| Compound | Symmetry | Method | Electronic DOS in a window of about ±0.2 eV centered on the Fermi energy [states/eV per atom] | Mean Fermi velocity ⟨v_F⟩ [10⁵ m/s] |
|---|---|---|---|---|
| AsPt2 | I4/mmm | HSE06 | 0.264 | 10.09 |